Computed values

When W2Mo(001) surface (Fmmm) (6.7-Å-thick slab) is calculated with PW91, the work function Φ is 4.89 eV. We ran PET-OMat-S+D3(BJ) (machine-learned potential) on a neutral Ge vacancy (VGe) (site 2 of 3) in Ge3Si3N8 (Pm) (42-atom simulation cell, with respect to the elemental phases) and found that its formation energy E_f is 9.04 eV.